Calculated properties

crystal	symmetry	method	states at the Fermi level [per eV per atom]
Nb5Al4	P63/mcm, hexagonal	DFT (r2SCAN)	0.52
SrRhGa4Ge2	P4/mmm	DFT (r2SCAN)	0.23
MnNiRh4Ga2	P4/mmm, tetragonal	DFT (r2SCAN)	0.28
Y5In2Bi2	Cmce	r2SCAN+rVV10	0.40
Ta6Mo5Ir	Immm, orthorhombic	DFT (r2SCAN)	0.50
Sc5Co2In4	Pbam, orthorhombic	DFT (r2SCAN)	0.48
Y2GeSi2	Immm, orthorhombic	DFT (r2SCAN)	0.25
Nb4Mn5Al	P4/mmm, tetragonal	DFT (r2SCAN)	0.40